* AgCu₂PSe₄ (Pmn2₁), temperature: 300: r²SCAN largest eigenvalue of κ_lat (r2SCAN, phonon BTE, T = 300 K) 0.88 W/mK, directionally averaged lattice thermal conductivity κl at room temperature for a monoisotopic composition (Peierls–Boltzmann equation, r2SCAN) 0.80 W/mK, r2SCAN BTE 4ph share of heat-carrying phonon scattering at room temperature 21.6 %, phonon mean-free-path at a normalised accumulated thermal conductivity of 0.5 at room temperature (Peierls–Boltzmann equation, r²SCAN) 39.6 nm, κL along a at room temperature (BTE, r2SCAN) 0.83 W/mK, lattice contribution to the thermal conductivity along b at room temperature (Boltzmann transport, r2SCAN meta-GGA) 0.69 W/mK
* YMgAu2 (Fm-3m): r²SCAN, with independent particles k_film(193 nm) 1.62, n_film(193 nm) 1.52
* ordered MgSe₀.₅S₀.₅ (P4̄m2), temperature: 300: HSE HSE06 BTE lattice thermal conductivity κL in the best-conducting direction at room temperature 21.17 W/mK, directionally averaged lattice thermal conductivity κL of the isotopically pure crystal at room temperature from the HSE06 phonon BTE 20.94 W/mK, proportion of heat-carrying phonon scattering due to 4-phonon interactions at room temperature (Peierls-Boltzmann equation, HSE06 hybrid functional) 10.5 %, Λ at κ_cum/κL = 0.5 (HSE06 phonon BTE, 300 K) 98.1 nm, a-axis lattice thermal conductivity at room temperature (BTE, HSE06) 21.17 W/mK, κ_lat along the b axis at room temperature from the phonon Boltzmann equation in HSE06 21.17 W/mK
* Ba6AuIn7O16 (I-42d): r²SCAN, with a core hole average O 1s binding energy (core-hole method) 528.23 eV, span of 1s XPS binding energies over all oxygen sites 0.66 eV
* CaInF₃ (R3̄c): r²SCAN formation energy from the elements -3.15 eV atom⁻¹
* PtI2 (R-3): HSE computed minimum direct band gap 2.06 eV
* Ho₂HfO₂N₂ (Pbam): HSE highest Γ-point phonon frequency without LO–TO splitting (HSE06) 723 cm^-1, integrated molar absorption coefficient of the strongest IR line at the HSE06 level 2888 km/mol per formula unit, total IR intensity per unit volume (HSE06) 102.30 km/mol per Å³, HSE06 intensity of the strongest IR band as a share of the total IR intensity 31 %, HSE06 frequency of the most intense IR mode 280 cm^-1
* Be₂AlVO₆ (P1̄), temperature: 300, grain: 20: HSE κL,c (300 K, BTE, HSE06) 11.17 W/mK